Simulation summary

crystal & system & theory & remark & result \\
\hline
interstitial H near the interface of Si3N4 on Si(111) & 5.4 Å into the amorphous Si3N4 from interface 1, bonded to 1 N at charge +1, bonded to 1 Si at charge -1 & TASK & one site in one model; its depth differs with its charge; the same calculation in HSE06 missed its lab check & thermodynamic transition level ε(+1/-1) relative to the Si valence band maximum 0.61 eV \\
Si vacancy plus 3 H atoms near the interface of Si4O5N2 on an Si(001) substrate & 3.4 Å into the Si from interface 1 & r²SCAN & one site in one model; the same calculation in HSE06 missed its lab check & thermodynamic transition level ε(0/-1) relative to the Si valence band maximum 0.71 eV \\